Relaxed structures from a DFT study of Cl on Te's site in Mg3CdTe4 (P-43m)

They can include metastable forms and reference structures, such as a clean host or a free molecule. Learned potentials proposed many of the starting structures, and made any amorphous part.

A periodic cell (Cd6ClMg18Te23, charge +1), relaxed in r2SCAN+rVV10 with forces of up to 0.10 eV/Å left:
48
Lattice="6.4584 -6.4584 6.4584 6.4584 -6.4584 -6.4584 6.4584 12.9167 0" pbc="T T T"
Te 11.305 -1.639 -4.774
Te 8.051 1.629 -4.775
Te 11.251 4.82 -4.759
Cl 8.317 -4.603 -4.601
Mg 9.684 -6.312 -3.249
Mg 6.569 -3.23 -3.227
Mg 9.714 0.033 -3.215
Mg 6.439 3.238 -3.166
Mg 12.971 3.234 -3.225
Mg 9.651 6.518 -3.207
Te 11.247 -11.191 -1.68
Te 8.113 -7.996 -1.69
Te 4.888 -4.797 -1.67
Te 1.689 -1.667 -1.672
Te 11.307 -4.788 -1.619
Te 8.144 -1.635 -1.624
Te 14.589 -1.621 -1.615
Te 4.784 1.635 -1.557
Te 11.308 1.669 -1.636
Te 8.118 4.825 -1.614
Mg 9.654 -9.615 0.001
Cd 6.458 -6.45 0.017
Cd 12.922 -6.46 0.005
Mg 3.279 -3.235 0.015
Mg 9.729 -3.208 0.045
Cd 6.486 -0.01 0
Cd 12.913 -0.003 -0.014
Mg 9.704 3.223 0.027
Cd 6.446 6.441 -0.011
Mg 16.105 -3.252 0.051
Mg 3.237 3.216 0.123
Te 8.106 -4.813 1.638
Te 14.55 1.658 1.604
Te 8.091 8.102 1.598
Te 11.337 -8.131 1.656
Te 4.786 -1.562 1.657
Te 11.309 -1.615 1.672
Te 8.12 1.603 1.654
Te 11.293 4.84 1.652
Mg 9.728 -6.438 3.21
Mg 6.49 -3.171 3.2
Mg 6.521 3.231 3.245
Mg 12.902 3.196 3.218
Mg 9.662 6.479 3.199
Mg 9.698 -0.021 3.283
Te 8.117 -1.687 4.903
Te 11.267 1.65 4.861
Cd 12.55 6.109 6.079

A periodic cell (Cd6ClMg18Te23, charge -1), relaxed in r2SCAN+rVV10 with forces of up to 0.13 eV/Å left:
48
Lattice="6.4584 -6.4584 6.4584 6.4584 -6.4584 -6.4584 6.4584 12.9167 0" pbc="T T T"
Cd 7.232 -6.777 -5.649
Te 11.211 4.659 -4.857
Te 11.368 -1.454 -4.82
Cl 8.414 -3.776 -4.535
Mg 9.195 -6.466 -3.702
Mg 9.746 6.384 -3.3
Mg 12.822 -3.214 -3.208
Mg 6.489 -3.032 -3.245
Mg 9.633 0.066 -3.238
Mg 6.384 3.204 -3.174
Mg 12.92 3.215 -3.236
Te 11.027 -4.887 -1.866
Te 4.982 -4.879 -1.768
Te 14.546 -1.66 -1.667
Te 8.09 4.826 -1.652
Te 11.278 1.621 -1.609
Te 14.622 4.746 -1.637
Te 8.051 -1.498 -1.545
Te 4.698 1.666 -1.511
Te 11.564 -11.499 -1.364
Cd 12.704 -6.405 -0.155
Mg 3.354 -3.254 -0.121
Mg 9.645 -3.259 -0.063
Mg 16.246 3.097 -0.067
Cd 6.543 -6.53 -0.029
Mg 16.063 -3.319 -0.009
Cd 12.922 -0.051 -0.001
Mg 9.691 3.254 0.003
Mg 3.238 3.502 0.027
Cd 6.606 6.58 0.01
Cd 6.382 0.042 0.131
Te 11.225 -8.063 1.599
Te 14.379 -4.877 1.595
Te 8.076 -4.817 1.637
Te 11.246 -1.684 1.615
Te 14.568 1.581 1.604
Te 11.287 4.847 1.63
Te 4.808 -1.683 1.683
Te 8.077 1.698 1.67
Te 8.261 8.134 1.678
Mg 9.674 -0.003 3.198
Mg 12.927 3.195 3.176
Mg 9.62 -6.477 3.266
Mg 6.373 -3.339 3.318
Mg 9.843 6.511 3.378
Te 8.016 -1.585 4.786
Te 11.286 1.604 4.806
Te 14.56 4.715 4.772

A periodic cell (Cd6ClMg18Te23, atomic moments summing to 0.4 μB), relaxed in r2SCAN+rVV10:
48
Lattice="6.4584 -6.4584 6.4584 6.4584 -6.4584 -6.4584 6.4584 12.9167 0" pbc="T T T"
Cd 6.558 -6.34 -6.362
Te 11.301 -1.61 -4.809
Te 8.053 1.62 -4.784
Te 11.266 4.815 -4.832
Cl 8.524 -4.388 -4.389
Mg 12.909 3.245 -3.262
Mg 9.695 6.449 -3.252
Mg 9.688 -6.363 -3.237
Mg 6.547 -3.225 -3.236
Mg 9.707 0.028 -3.21
Mg 6.432 3.226 -3.174
Te 8.092 -8.026 -1.692
Te 4.887 -4.821 -1.685
Te 11.305 -4.814 -1.609
Te 8.114 -1.618 -1.612
Te 14.571 -1.644 -1.637
Te 4.761 1.628 -1.58
Te 11.316 1.641 -1.622
Te 8.099 4.828 -1.625
Mg 9.674 -9.676 -0.059
Mg 3.241 -3.221 -0.068
Cd 12.921 -6.482 0.017
Cd 6.47 -6.446 0.013
Mg 9.699 -3.225 0.03
Mg 16.124 -3.242 0.041
Cd 6.464 0.017 0.012
Cd 12.944 -0.018 0.006
Mg 9.702 3.23 0.002
Cd 6.461 6.485 -0.019
Mg 3.223 3.226 0.1
Te 11.31 -8.148 1.635
Te 4.771 -1.581 1.624
Te 14.561 1.649 1.619
Te 11.285 4.835 1.629
Te 8.105 8.116 1.6
Te 8.1 -4.815 1.656
Te 11.293 -1.636 1.658
Te 8.108 1.627 1.654
Mg 9.683 -6.506 3.233
Mg 6.403 -3.221 3.218
Mg 6.476 3.237 3.236
Mg 12.91 3.216 3.222
Mg 9.678 6.479 3.213
Mg 9.677 -0.035 3.265
Te 11.25 1.637 4.827
Te 14.534 4.805 4.799
Te 11.26 8.104 4.797
Te 8.084 -1.702 4.87

A periodic cell (Cd6ClMg18Te23, atomic moments summing to 0.4 μB), relaxed in r2SCAN+rVV10:
48
Lattice="6.4584 -6.4584 6.4584 6.4584 -6.4584 -6.4584 6.4584 12.9167 0" pbc="T T T"
Te 11.272 -1.629 -4.776
Te 8.063 1.669 -4.809
Te 11.293 4.851 -4.7
Cl 8.341 -4.584 -4.564
Mg 6.571 -3.236 -3.25
Mg 9.686 -6.358 -3.247
Mg 12.956 -3.197 -3.205
Mg 9.689 0.06 -3.224
Mg 6.434 3.243 -3.177
Mg 12.953 3.213 -3.223
Mg 9.655 6.499 -3.211
Te 8.122 -8.024 -1.683
Te 4.895 -4.792 -1.682
Te 11.263 -11.137 -1.643
Te 11.29 -4.789 -1.629
Te 1.759 -1.624 -1.614
Te 8.129 -1.621 -1.63
Te 14.562 -1.609 -1.595
Te 11.3 1.646 -1.614
Te 4.778 1.658 -1.558
Te 8.086 4.834 -1.608
Mg 9.656 -9.639 0.022
Cd 6.461 -6.455 -0.018
Cd 12.935 -6.441 -0.005
Mg 3.272 -3.254 0.007
Mg 9.703 -3.211 0.035
Cd 6.478 0.015 0.002
Cd 12.918 0.01 0.033
Mg 9.707 3.247 0.011
Cd 6.436 6.459 0.004
Mg 16.187 -3.163 0.067
Mg 3.202 3.2 0.141
Te 11.355 -8.115 1.641
Te 8.107 -4.826 1.637
Te 4.802 -1.57 1.644
Te 11.296 4.853 1.629
Te 8.109 8.072 1.625
Te 11.278 -1.621 1.675
Te 8.112 1.635 1.66
Te 14.519 1.683 1.658
Mg 9.734 -6.461 3.222
Mg 6.472 -3.195 3.21
Mg 9.688 -0.007 3.289
Mg 12.92 3.303 3.309
Mg 9.73 6.492 3.278
Te 8.117 -1.689 4.896
Te 11.265 1.648 4.861
Cd 11.962 5.531 5.507

A periodic cell (Cd6ClMg18Te23, charge -1), relaxed in r2SCAN+rVV10 with forces of up to 0.11 eV/Å left:
48
Lattice="6.4584 -6.4584 6.4584 6.4584 -6.4584 -6.4584 6.4584 12.9167 0" pbc="T T T"
Te 11.513 5.048 -4.991
Te 8.192 1.662 -4.84
Cl 8.234 -4.69 -3.827
Mg 9.693 -0.078 -3.263
Mg 12.814 3.291 -3.325
Mg 9.785 6.355 -3.301
Mg 12.821 -3.233 -3.23
Mg 9.644 -6.456 -2.981
Mg 6.465 -3.275 -3.001
Te 4.858 1.629 -1.745
Te 11.278 1.599 -1.688
Te 8.097 4.825 -1.656
Te 14.534 -1.704 -1.646
Te 14.495 4.73 -1.56
Te 11.312 -4.823 -1.494
Te 8.091 -1.588 -1.527
Te 11.216 8.034 -1.542
Mg 2.895 2.899 -0.14
Mg 9.662 3.182 -0.052
Cd 13.013 -6.483 0.049
Cd 6.369 0.043 0.021
Cd 12.938 -0.013 -0.043
Mg 16.192 3.143 -0.004
Cd 6.331 6.324 0
Mg 9.565 9.669 0.012
Mg 9.65 -3.24 0.094
Mg 16.29 -3.096 0.074
Cd 12.894 6.414 0.07
Te 4.615 4.603 1.525
Te 11.41 -8.218 1.644
Te 11.285 -1.602 1.644
Te 4.653 -1.543 1.647
Te 14.574 1.568 1.636
Te 8.035 1.669 1.631
Te 11.23 4.741 1.642
Te 7.962 8.02 1.611
Te 8.06 -4.855 1.718
Mg 9.731 -6.589 3.219
Mg 6.312 -3.197 3.221
Mg 12.962 -3.225 3.178
Mg 9.66 0.05 3.21
Mg 12.916 3.153 3.213
Mg 9.617 6.427 3.192
Te 8.058 -1.603 4.726
Te 11.249 1.623 4.847
Te 14.521 4.75 4.76
Te 11.217 8.028 4.755
Cd 7.431 -5.498 5.951

A periodic cell (Cd6ClMg18Te23, charge -1), relaxed in r2SCAN+rVV10:
48
Lattice="6.4584 -6.4584 6.4584 6.4584 -6.4584 -6.4584 6.4584 12.9167 0" pbc="T T T"
Te 11.486 5.07 -4.989
Te 8.19 1.676 -4.834
Cl 8.282 -4.637 -3.722
Mg 9.689 -0.059 -3.255
Mg 12.809 3.315 -3.333
Mg 9.759 6.395 -3.307
Mg 12.822 -3.225 -3.236
Mg 9.654 -6.46 -3.012
Mg 6.455 -3.249 -2.988
Te 14.519 -1.664 -1.662
Te 4.83 1.636 -1.737
Te 11.272 1.627 -1.69
Te 8.08 4.844 -1.667
Te 14.495 4.752 -1.578
Te 11.35 -4.849 -1.504
Te 8.086 -1.555 -1.514
Te 11.215 8.049 -1.549
Mg 2.857 2.881 -0.102
Mg 9.657 3.215 -0.059
Cd 13.046 -6.494 0.041
Cd 12.935 0.02 -0.044
Cd 6.37 0.08 0.021
Mg 16.188 3.155 -0.026
Cd 6.304 6.339 -0.009
Mg 9.54 9.686 -0.019
Mg 9.676 -3.243 0.052
Mg 16.263 -3.076 0.054
Cd 12.905 6.435 0.054
Te 4.601 4.614 1.531
Te 11.417 -8.217 1.627
Te 11.293 -1.599 1.621
Te 4.651 -1.539 1.612
Te 14.556 1.61 1.629
Te 8.048 1.683 1.629
Te 11.225 4.782 1.624
Te 7.944 8.041 1.593
Te 8.078 -4.843 1.685
Mg 9.733 -6.584 3.196
Mg 6.321 -3.186 3.181
Mg 12.943 -3.225 3.185
Mg 9.668 0.041 3.193
Mg 12.892 3.193 3.208
Mg 9.606 6.459 3.175
Te 8.068 -1.618 4.712
Te 14.502 4.789 4.745
Te 11.216 8.055 4.724
Te 11.234 1.641 4.83
Cd 7.362 -5.521 6.075

A periodic cell (Cd6ClMg18Te23, atomic moments summing to 0.4 μB), relaxed in r2SCAN+rVV10:
48
Lattice="6.4584 -6.4584 6.4584 6.4584 -6.4584 -6.4584 6.4584 12.9167 0" pbc="T T T"
Cd 6.792 -6.706 -6.152
Te 11.314 -1.523 -4.782
Te 11.224 4.706 -4.787
Cl 8.371 -4.166 -4.547
Mg 9.362 -6.384 -3.566
Mg 12.863 -3.227 -3.207
Mg 6.505 -3.097 -3.233
Mg 9.645 0.089 -3.232
Mg 6.398 3.236 -3.163
Mg 12.932 3.195 -3.215
Mg 9.706 6.44 -3.248
Te 11.101 -4.875 -1.798
Te 8.148 -8.089 -1.697
Te 4.963 -4.861 -1.727
Te 14.556 -1.653 -1.656
Te 8.171 11.167 -1.708
Te 8.09 -1.552 -1.592
Te 11.284 1.631 -1.598
Te 8.094 4.832 -1.623
Te 4.73 1.664 -1.521
Te 11.493 -11.421 -1.446
Mg 9.753 -9.743 -0.065
Cd 12.784 -6.406 -0.106
Mg 3.332 -3.284 -0.066
Cd 6.536 -6.499 -0.003
Mg 16.085 -3.281 0.002
Mg 9.68 -3.242 -0.035
Cd 12.923 -0.046 0
Mg 9.693 3.249 0.022
Cd 6.534 6.522 0.029
Cd 6.43 0.022 0.071
Mg 3.229 3.397 0.071
Te 11.268 -8.081 1.607
Te 8.089 -4.797 1.647
Te 14.415 -4.83 1.618
Te 11.259 -1.66 1.635
Te 14.578 1.614 1.591
Te 11.306 4.843 1.636
Te 4.771 -1.625 1.658
Te 8.085 1.664 1.672
Te 8.206 8.107 1.672
Mg 9.681 -6.446 3.238
Mg 9.686 -0.004 3.236
Mg 12.921 3.183 3.186
Mg 6.398 -3.268 3.283
Mg 9.798 6.484 3.329
Te 8.047 -1.619 4.832
Te 11.288 1.623 4.835

A periodic cell (Cd12ClMg36Te47, charge +1), relaxed in r2SCAN+rVV10:
96
Lattice="6.4584 12.9167 6.4584 6.4584 6.4584 -12.9167 -6.4584 12.9167 -6.4584" pbc="T T T"
Mg 0.032 16.144 -16.132
Te 1.632 17.839 -14.607
Mg 3.206 9.722 -12.883
Cd 0.005 12.948 -12.909
Mg 3.211 16.201 -12.943
Cd 0 19.4 -12.885
Mg 3.242 22.63 -12.886
Te 4.901 11.248 -11.286
Te 1.646 14.579 -11.276
Te -1.631 17.758 -11.262
Te 4.812 17.764 -11.291
Te 1.64 21.033 -11.271
Te 4.835 24.226 -11.267
Mg 3.202 6.511 -9.667
Mg 0.003 9.719 -9.678
Mg 6.565 9.685 -9.706
Mg 3.265 12.918 -9.705
Mg -3.208 12.964 -9.713
Mg -0.014 16.149 -9.658
Mg 6.455 16.173 -9.695
Mg 3.226 19.388 -9.679
Mg 6.462 22.624 -9.675
Mg 3.233 25.849 -9.674
Te 4.892 8.116 -8.144
Te 1.658 11.302 -8.097
Te 8.122 11.29 -8.098
Te 4.829 14.569 -8.106
Te 1.634 17.742 -8.088
Te 8.098 17.764 -8.092
Te 4.821 21.03 -8.096
Te 1.64 24.214 -8.085
Te 8.099 24.222 -8.08
Te 4.83 27.499 -8.092
Te -1.686 14.571 -8.022
Mg 3.242 3.259 -6.456
Cd 0.012 6.489 -6.451
Mg 3.258 9.696 -6.471
Cd 0.036 12.938 -6.459
Cd 6.443 12.924 -6.468
Mg 9.647 16.134 -6.454
Mg 3.243 16.162 -6.457
Cd -0.007 19.378 -6.475
Cd 6.447 19.392 -6.464
Mg 3.234 22.62 -6.457
Mg -3.208 9.684 -6.424
Mg -3.246 16.14 -6.348
Te 1.647 8.118 -4.81
Te 4.831 11.288 -4.825
Te -1.683 11.377 -4.825
Te 8.081 14.545 -4.817
Te 1.65 14.572 -4.818
Te -1.638 17.75 -4.794
Te 11.255 17.738 -4.779
Te 4.834 17.756 -4.82
Te 1.644 21 -4.838
Te 8.078 21.031 -4.822
Te 4.829 24.222 -4.822
Cl -4.643 14.742 -4.648
Mg 0.039 3.264 -3.253
Mg -3.256 13.052 -3.262
Mg 0.006 22.587 -3.27
Mg -3.218 6.472 -3.217
Mg 3.22 6.455 -3.194
Mg -0.017 9.739 -3.242
Mg 6.46 9.703 -3.217
Mg 3.24 12.929 -3.228
Mg 0.035 16.173 -3.217
Mg 6.462 16.163 -3.225
Mg 3.246 19.391 -3.225
Te -1.646 14.6 -1.65
Te 1.682 24.191 -1.659
Te 1.637 4.788 -1.558
Te -1.64 8.133 -1.64
Te 4.816 8.108 -1.629
Te 1.634 11.302 -1.639
Te 4.824 14.573 -1.636
Te 1.653 17.769 -1.622
Te 8.1 17.764 -1.63
Te -1.623 21.046 -1.623
Te 4.831 21.039 -1.628
Cd 0 6.512 -0.004
Mg 3.229 9.711 0.001
Cd -0.016 12.925 -0.018
Cd 6.456 12.934 -0.011
Mg 3.244 16.167 0.006
Cd 0.003 19.389 0.003
Te 1.642 8.118 1.641
Te 4.83 11.306 1.642
Te 1.611 14.581 1.61
Te 8.101 14.572 1.621
Te 4.839 17.765 1.643
Te 1.645 21.02 1.644
Mg 3.24 6.499 3.24
Mg 3.187 12.935 3.186
Te 4.791 14.618 4.787
Cd 6.122 12.607 6.119

A periodic cell (Cd12ClMg36Te47, charge -1), relaxed in r2SCAN+rVV10:
96
Lattice="6.4584 12.9167 6.4584 6.4584 6.4584 -12.9167 -6.4584 12.9167 -6.4584" pbc="T T T"
Cd 0.871 19.035 -18.491
Mg 2.816 19.369 -16.546
Te 4.617 20.929 -14.74
Te 4.796 14.56 -14.563
Te 1.615 17.716 -14.542
Te 4.822 27.473 -14.541
Cd 6.335 19.439 -13.016
Mg 3.234 22.577 -12.962
Cd 0.061 12.863 -12.914
Cd 6.435 12.949 -12.92
Mg 3.201 16.147 -12.91
Cd 0.016 19.36 -12.918
Cd 6.468 25.856 -12.899
Te 4.786 11.308 -11.314
Te 1.608 14.561 -11.251
Te 8.08 14.556 -11.268
Te -1.641 17.738 -11.276
Te 4.805 17.758 -11.3
Te 8.076 20.933 -11.29
Te 1.626 21.024 -11.28
Te 4.835 24.16 -11.306
Mg 0.015 9.65 -9.663
Mg 6.49 9.887 -9.675
Mg 3.211 12.922 -9.68
Mg 9.688 12.931 -9.664
Mg 6.45 16.182 -9.693
Mg 3.221 19.384 -9.69
Mg 6.483 22.574 -9.701
Mg 3.244 25.788 -9.689
Mg 6.406 29.061 -9.681
Mg -3.247 12.887 -9.64
Mg -0.062 16.123 -9.639
Mg 9.79 19.444 -9.571
Te 4.92 8.104 -8.182
Te 1.63 11.288 -8.076
Te 4.797 14.583 -8.097
Te 1.622 17.74 -8.105
Te 8.093 17.752 -8.096
Te 4.831 21.005 -8.085
Te 8.142 24.138 -8.093
Te 1.645 24.182 -8.071
Te 4.847 27.395 -8.075
Te 8.082 11.389 -7.984
Te -1.723 14.58 -7.983
Mg 3.264 9.647 -6.519
Cd 0.064 19.47 -6.495
Mg 9.795 22.48 -6.534
Mg 3.256 29.013 -6.454
Cd 0.018 6.387 -6.407
Cd -0.011 12.912 -6.422
Cd 6.385 12.983 -6.385
Mg 9.652 16.124 -6.447
Mg 3.212 16.167 -6.438
Mg -3.211 16.366 -6.414
Cd 6.478 19.377 -6.435
Mg 3.281 22.625 -6.427
Te 1.653 8.093 -4.844
Te -1.631 11.264 -4.824
Te 4.778 11.266 -4.819
Te 8.081 14.536 -4.769
Te 1.622 14.569 -4.804
Te 4.838 17.727 -4.803
Te 11.228 17.676 -4.842
Te -1.531 17.861 -4.807
Te 1.691 21.019 -4.807
Te 8.123 21.012 -4.815
Te 4.868 24.209 -4.781
Cl -4.554 15.614 -4.554
Mg 9.729 19.331 -3.259
Mg 3.227 6.466 -3.232
Mg -0.006 9.682 -3.248
Mg 6.456 9.707 -3.226
Mg 3.198 12.911 -3.215
Mg -0.063 16.125 -3.194
Mg 6.468 16.145 -3.178
Mg 3.232 19.341 -3.199
Mg 0.006 22.597 -3.235
Te 1.596 4.853 -1.656
Te 1.632 24.146 -1.676
Te 4.799 8.129 -1.636
Te 1.589 11.291 -1.625
Te 4.819 14.528 -1.618
Te 1.613 17.708 -1.609
Te 8.133 17.727 -1.608
Te 4.863 20.938 -1.609
Mg 3.255 22.606 -0.054
Mg 3.201 9.722 0.024
Cd 6.472 12.909 0.034
Mg 3.212 16.109 0.031
Te 1.653 21.031 1.642
Te 4.811 11.296 1.653
Te 8.107 14.55 1.663
Te 4.837 17.672 1.676
Mg 3.227 19.351 3.213
Mg 6.397 16.02 3.335
Te 5.054 14.346 5.047

A periodic cell (Cd12ClMg36Te47, charge -1), relaxed in r2SCAN+rVV10:
96
Lattice="6.4584 12.9167 6.4584 6.4584 6.4584 -12.9167 -6.4584 12.9167 -6.4584" pbc="T T T"
Cl 1.769 21.148 -16.727
Mg 3.204 19.398 -15.935
Te 4.798 27.457 -14.573
Te 1.598 17.691 -14.493
Te 4.882 21.022 -14.455
Mg 3.245 16.119 -12.901
Cd 6.497 19.343 -12.861
Cd -0.006 19.371 -12.877
Mg 3.253 22.622 -12.852
Te 4.947 11.179 -11.26
Te 1.695 14.483 -11.284
Te 8.1 14.538 -11.273
Te -1.637 17.73 -11.26
Te 4.835 17.711 -11.251
Te 8.079 27.49 -11.269
Te 1.641 21.009 -11.247
Te 4.858 24.226 -11.241
Mg 6.377 29.157 -9.775
Mg 3.3 12.832 -9.704
Mg 0.062 16.125 -9.729
Mg 3.244 19.365 -9.662
Mg 0.006 22.615 -9.654
Mg 6.491 22.606 -9.665
Mg 3.243 25.862 -9.663
Mg 6.486 16.124 -9.647
Mg 6.493 9.674 -9.463
Te -1.569 14.538 -8.184
Te 1.633 11.274 -8.1
Te 4.819 14.528 -8.082
Te 1.635 17.726 -8.087
Te 8.12 17.718 -8.069
Te 4.846 20.999 -8.086
Te 1.642 24.22 -8.075
Te 8.14 24.188 -8.074
Te 4.84 27.509 -8.092
Te 4.778 8.061 -8.039
Te 8.119 11.352 -7.98
Cd -5.461 13.885 -6.921
Mg -3.543 15.832 -6.611
Cd -0.018 12.932 -6.483
Mg 9.744 22.548 -6.467
Mg 3.202 22.558 -6.459
Cd 6.468 25.833 -6.493
Mg 3.225 9.717 -6.441
Cd 6.494 13.01 -6.372
Mg 3.224 16.131 -6.449
Mg 9.861 16.286 -6.385
Cd -0.131 19.231 -6.44
Cd 6.5 19.372 -6.445
Te 11.541 17.977 -4.993
Te -1.846 17.535 -4.927
Te 1.567 20.918 -4.886
Te 4.847 24.158 -4.879
Te 1.589 8.156 -4.837
Te 4.843 11.306 -4.802
Te -1.743 11.387 -4.815
Te 1.621 14.544 -4.811
Te 8.179 14.643 -4.803
Te 4.828 17.739 -4.824
Te 8.135 20.984 -4.796
Mg 3.207 6.505 -3.274
Mg -0.077 9.748 -3.262
Mg -0.072 16.147 -3.272
Mg -3.214 19.318 -3.254
Mg 9.805 19.275 -3.313
Mg 0.002 22.568 -3.259
Mg 3.226 12.926 -3.209
Mg 6.481 16.169 -3.216
Mg 3.208 19.377 -3.244
Mg 6.472 22.579 -3.25
Mg 3.257 25.743 -3.221
Te 1.614 4.887 -1.722
Te 1.585 17.737 -1.676
Te 4.804 21.025 -1.651
Te 1.605 24.141 -1.694
Te -1.639 8.095 -1.648
Te 4.821 8.074 -1.64
Te 1.62 11.267 -1.646
Te 4.837 14.561 -1.635
Te 8.135 17.752 -1.639
Cd 0.022 6.455 -0.02
Mg 3.22 9.666 -0.016
Cd 6.472 12.943 0.044
Mg 9.67 16.126 0.029
Mg 3.204 16.159 -0.034
Cd -0.001 19.408 -0.013
Cd 6.471 19.396 -0.046
Mg 3.179 22.635 -0.03
Te 4.814 11.26 1.606
Te 1.654 14.557 1.639
Te 4.806 17.773 1.57
Te 8.099 14.55 1.697
Mg 3.239 12.899 3.228
Mg 6.372 16.165 3.235
Mg 3.217 19.38 3.207
Te 4.795 14.518 4.792

A periodic cell (Cd12ClMg36Te47, charge -1), relaxed in r2SCAN+rVV10:
96
Lattice="6.4584 12.9167 6.4584 6.4584 6.4584 -12.9167 -6.4584 12.9167 -6.4584" pbc="T T T"
Cl 1.8 21.177 -16.639
Mg 3.213 19.387 -15.923
Te 4.802 27.468 -14.551
Te 4.843 14.535 -14.53
Te 1.604 17.678 -14.487
Te 4.896 21.01 -14.443
Mg 3.286 9.64 -12.926
Mg 3.248 16.104 -12.891
Cd -0.003 19.362 -12.879
Mg 3.256 22.614 -12.859
Cd 6.504 19.333 -12.843
Te 4.95 11.177 -11.25
Te 1.683 14.48 -11.273
Te 8.113 14.543 -11.251
Te -1.64 17.726 -11.261
Te 1.639 21.006 -11.252
Te 8.086 27.493 -11.253
Te 4.829 17.708 -11.24
Te 4.853 24.225 -11.242
Mg 6.374 29.164 -9.773
Mg 3.296 12.83 -9.701
Mg 0.039 16.114 -9.714
Mg 3.228 19.359 -9.658
Mg 0.003 22.611 -9.658
Mg 6.484 22.611 -9.659
Mg 3.236 25.863 -9.669
Mg 6.479 16.125 -9.634
Mg 6.483 9.686 -9.436
Te -1.598 14.534 -8.161
Te 1.625 11.273 -8.097
Te 4.808 14.531 -8.075
Te 1.613 17.725 -8.08
Te 8.113 17.728 -8.064
Te 4.832 21.002 -8.088
Te 1.634 24.221 -8.08
Te 8.134 24.196 -8.07
Te 4.831 27.512 -8.099
Te 4.77 8.06 -8.026
Te 8.109 11.366 -7.952
Cd -5.511 13.859 -6.83
Mg -3.571 15.802 -6.562
Cd -0.027 12.929 -6.479
Mg 3.188 22.56 -6.457
Cd 6.459 25.84 -6.492
Mg 3.213 9.718 -6.43
Cd 6.48 13.025 -6.353
Mg 3.208 16.135 -6.447
Mg 9.854 16.302 -6.377
Cd -0.155 19.225 -6.428
Cd 6.486 19.383 -6.443
Te 11.54 17.996 -4.985
Te -1.86 17.532 -4.905
Te 1.547 20.922 -4.885
Te 4.833 24.166 -4.88
Te 1.582 8.151 -4.825
Te 4.832 11.309 -4.794
Te -1.744 11.378 -4.809
Te 1.611 14.544 -4.81
Te 8.171 14.66 -4.793
Te 4.813 17.747 -4.826
Te 8.126 20.997 -4.8
Mg 3.201 6.492 -3.268
Mg -0.077 16.145 -3.262
Mg 9.792 19.291 -3.311
Mg -0.006 22.576 -3.253
Mg 6.46 22.587 -3.251
Mg -3.228 6.473 -3.229
Mg -0.086 9.739 -3.246
Mg 3.215 12.93 -3.203
Mg 6.466 16.181 -3.211
Mg -3.208 19.321 -3.221
Mg 3.194 19.385 -3.246
Mg 3.241 25.748 -3.221
Te 1.626 4.858 -1.707
Te 1.58 17.744 -1.672
Te 4.791 21.032 -1.653
Te 1.591 24.154 -1.689
Te 4.815 8.071 -1.641
Te 1.618 11.264 -1.639
Te 4.826 14.568 -1.631
Te 8.124 17.764 -1.639
Cd 0.064 6.436 0.01
Mg 3.224 9.668 -0.013
Cd 6.468 12.947 0.038
Mg 9.664 16.133 0.022
Mg 3.195 16.166 -0.028
Cd 0.007 19.414 0.006
Cd 6.458 19.406 -0.044
Mg 3.164 22.641 -0.031
Te 4.809 11.268 1.608
Te 1.651 14.563 1.649
Te 4.799 17.78 1.575
Te 8.093 14.557 1.688
Mg 3.238 12.907 3.234
Mg 6.369 16.168 3.231
Te 4.796 14.526 4.794

A periodic cell (Cd6ClMg18Te23, charge -1), relaxed in r2SCAN+rVV10 with forces of up to 0.23 eV/Å left:
48
Lattice="6.4584 -6.4584 6.4584 6.4584 -6.4584 -6.4584 6.4584 12.9167 0" pbc="T T T"
Cd 6.208 -5.637 -5.701
Te 11.172 4.762 -4.887
Te 8.113 1.552 -4.791
Cl 9.173 -4.619 -4.512
Mg 6.418 -3.723 -3.668
Mg 12.824 3.235 -3.322
Mg 9.66 6.4 -3.273
Mg 9.899 -6.53 -3.198
Mg 9.689 -0.104 -3.197
Te 8.023 -1.914 -1.866
Te 8.013 -8.008 -1.768
Te 14.497 -1.675 -1.663
Te 4.846 1.508 -1.694
Te 17.592 1.591 -1.709
Te 8.048 4.772 -1.662
Te 11.182 8.093 -1.651
Te 11.28 1.585 -1.642
Te 11.417 -4.921 -1.524
Cd 6.533 -0.199 -0.161
Mg 9.653 -3.31 -0.067
Mg 16.053 3.25 -0.123
Cd 6.484 6.532 -0.093
Mg 9.58 9.782 -0.108
Mg 16.09 -3.282 -0.027
Cd 12.918 -0.012 0.031
Mg 3.475 3.181 0.018
Mg 9.652 3.161 -0.02
Cd 12.82 6.475 -0.033
Cd 12.952 -6.624 0.141
Te 11.171 -8.177 1.65
Te 8.069 -4.876 1.615
Te 4.876 -1.716 1.575
Te 11.23 -1.693 1.605
Te 8.056 1.498 1.577
Te 14.508 1.677 1.646
Te 11.24 4.773 1.604
Te 4.936 4.887 1.62
Te 8.073 8.129 1.576
Mg 6.402 -3.353 3.247
Mg 12.889 -3.29 3.19
Mg 6.446 3.146 3.194
Mg 9.612 6.425 3.163
Mg 9.56 -6.586 3.273
Mg 9.622 -0.118 3.257
Mg 12.938 3.333 3.316
Te 11.219 1.616 4.746
Te 8.106 -1.832 4.921
Te 14.323 5.04 5.027
